DFT results

crystal  symmetry  functional  result
IrNiSi2  Pmc21  DFT (r2SCAN)  Vzz(Ni) -2.41 ×10²¹ V/m²; nickel electric field gradient (EFG) asymmetry parameter 0.91; abs(CQ) for Ni 9.43 MHz; highest zero-field quadrupole resonance frequency of the Ni nuclei 5.33 MHz
Al2Te2Y7  Imm2  DFT (r2SCAN)  Vzz(Al) -1.59 ×10²¹ V/m²; aluminum electric field gradient (EFG) asymmetry parameter 0.27; abs(CQ) for Al 5.64 MHz; highest zero-field quadrupole resonance frequency of the Al nuclei 1.67 MHz